DFT results

aqueous [Ti(H2PO4)(H2O)5]²⁺, octahedral, doublet, ligand bound by 1 phosphoryl O, protonated at phosphoryl O ×2; ligand, in any protonation state: phosphate; ωB97M-V/SMD//B3LYP-D4 with no outer waters; Wiberg bond order from Ti to the ligand's phosphoryl O: 0.71; smallest Wiberg bond order among the Ti–OH2 bonds: 0.33; highest WBI among the Ti–H2O bonds: 0.41
[Ti(H2PO4)(OH)(H2O)4]⁺ in aqueous solution, octahedral, doublet, ligand bound by 1 phosphoryl O, protonated at phosphoryl O ×2; ligand, in any protonation state: phosphate; ωB97M-V/SMD//B3LYP-D4 with no outer waters; Wiberg bond order from Ti to the ligand's phosphoryl O: 0.45; Wiberg bond index (WBI) between Ti and the hydroxo ligand: 1.01; smallest Wiberg bond order among the Ti–OH2 bonds: 0.27; highest WBI among the Ti–H2O bonds: 0.36